Ca2MnVO6 (P-1, #2) by DFT-HSE06 → calculated band-gap energy 1.21 eV